DFT results

elementary step CH$_3$CH$_2$OH* → CH$_3$CHOH* + H* on EtCp-covered Rh(111) (1.9 EtCp nm⁻²), in-plane cell area 1.57 nm² by rev-vdW-DF2 => length of the breaking C-H bond in the transition state 1.53 Å, transition-state imaginary-mode wavenumber with immobile slab atoms, sign dropped 850 cm^-1, Bader charge on the adsorbate in the transition state (net) -0.04 e, E$_{ZPE}$(TS) − E$_{ZPE}$(IS) -0.18 eV
conversion of the ring species cyclo[C(CH$_2$O)CHCHCHCH]* to cyclo[C(CHO)CHCHCHCH]* with release of H* onto Pt(111) by rev-vdW-DF2 => length of the breaking C-H bond in the transition state 1.52 Å, transition-state imaginary-mode wavenumber with immobile slab atoms, sign dropped 632 cm^-1, Bader charge on the adsorbate in the transition state (net) -0.13 e, E$_{ZPE}$(TS) − E$_{ZPE}$(IS) -0.18 eV